Computed values

| Formula | System | Functional | Mean Si–F bond distance [Å] | d_avg(Si–OH) [Å] | Number of H-bonds donated by the solute to the outer waters | Number of hydrogen bonds donated to the solute by outer-shell water molecules |
|---|---|---|---|---|---|---|
| [SiF5(OH)]²⁻ anion in water | octahedral coordination, spin singlet | B3LYP-D4/C-PCM with 12 explicit outer waters | 1.722 | 1.738 | 1 | 8 |